ordered HfVGe0.5Si0.5 [P4mm, tetragonal] was studied in r²SCAN, where its interband ε2 (3 eV) equals 17 and its interband ε2 (5 eV) equals 8.2. Within r²SCAN, ZnFeLa2N [P4/mmm, tetragonal] is found to have an interband ε2 (0.5 eV) of 66, an interband ε2 (0.75 eV) of 55, an interband ε2 (1 eV) of 36, an interband ε2 (1.25 eV) of 22, an interband ε2 (1.5 eV) of 23 and an interband ε2 (2 eV) of 13. Within r²SCAN, Rh5TaTi6 [Immm, orthorhombic] is found to have an interband ε2 (3 eV) of 16 and an interband ε2 (5 eV) of 12. In3Zr12Hf [P4/mmm, tetragonal] was studied in r²SCAN, where its interband ε2 (0.5 eV) equals 85, its interband ε2 (0.75 eV) equals 69, its interband ε2 (1 eV) equals 50, its interband ε2 (1.25 eV) equals 42, its interband ε2 (1.5 eV) equals 30 and its interband ε2 (2 eV) equals 22. Bi4Ag3PdBa2 [P-4m2, tetragonal] was studied in r²SCAN+rVV10, where its interband ε2 (3 eV) equals 10 and its interband ε2 (5 eV) equals 7.4. Within r²SCAN, PbHgCa [P63/mmc, hexagonal] is found to have an interband ε2 (3 eV) of 11 and an interband ε2 (5 eV) of 4.3. NaBa3Si23 [Pm-3n] was studied in r²SCAN, where its interband ε2 (0.5 eV) equals 89, its interband ε2 (0.75 eV) equals 39, its interband ε2 (1 eV) equals 23, its interband ε2 (1.25 eV) equals 12, its interband ε2 (1.5 eV) equals 10 and its interband ε2 (2 eV) equals 5.3. Within r²SCAN, Ba2SiN2 [Cmce] is found to have an interband ε2 (0.5 eV) of 11, an interband ε2 (0.75 eV) of 4.9, an interband ε2 (1 eV) of 3.7, an interband ε2 (1.25 eV) of 3.8, an interband ε2 (1.5 eV) of 3.7 and an interband ε2 (2 eV) of 2.8. CuCoY2 [Amm2, orthorhombic] was studied in r²SCAN, where its interband ε2 (3 eV) equals 9.2 and its interband ε2 (5 eV) equals 6.0. GaZn2La3 [P4/mmm, tetragonal] was studied in r²SCAN, where its interband ε2 (0.5 eV) equals 30, its interband ε2 (0.75 eV) equals 27, its interband ε2 (1 eV) equals 36, its interband ε2 (1.25 eV) equals 40, its interband ε2 (1.5 eV) equals 32 and its interband ε2 (2 eV) equals 22. Within r²SCAN, Al3Pt4ScLa2 [P-4m2, tetragonal] is found to have an interband ε2 (3 eV) of 8.8 and an interband ε2 (5 eV) of 8.1. PbPu3H [Pm-3m, cubic] was studied in r²SCAN, where its interband ε2 (0.5 eV) equals 21, its interband ε2 (0.75 eV) equals 20, its interband ε2 (1 eV) equals 27, its interband ε2 (1.25 eV) equals 29, its interband ε2 (1.5 eV) equals 22 and its interband ε2 (2 eV) equals 23. Within r²SCAN, La6O5N [C2/m, monoclinic] is found to have an interband ε2 (0.5 eV) of 5.9, an interband ε2 (0.75 eV) of 1.4, an interband ε2 (1 eV) of 0.51, an interband ε2 (1.25 eV) of 0.25, an interband ε2 (1.5 eV) of 0.39 and an interband ε2 (2 eV) of 1.5. Ag2CuCa5 [Pbam, orthorhombic] was studied in r²SCAN, where its interband ε2 (3 eV) equals 2.5 and its interband ε2 (5 eV) equals 2.6. Ce3AlC [Pm-3m] was studied in r²SCAN, where its interband ε2 (0.5 eV) equals 19, its interband ε2 (0.75 eV) equals 44, its interband ε2 (1 eV) equals 45, its interband ε2 (1.25 eV) equals 31, its interband ε2 (1.5 eV) equals 24 and its interband ε2 (2 eV) equals 18. Within r²SCAN, Zn2Ag6La [P4/mmm, tetragonal] is found to have an interband ε2 (3 eV) of 3.8 and an interband ε2 (5 eV) of 5.0.